First-principles data

We ran PBEsol on CuCoZr4 (Cmmm) (remark: without LO-TO splitting) and found that its ω_max(Γ) is 225 1/cm.
When Ga6Ag2SrBa (Amm2) is calculated with r²SCAN+D4, the volume per atom is 22 Å^3/atom.
When AuSrSi3 (I4mm) is calculated with PBEsol (remark: doubtful), the intraband plasma frequency ωp (E ∥ c) is 2.609 eV.
We ran LDA on CoMoNbTi (F-43m) and found that its total magnetic moment per atom is 0.0 μB/atom.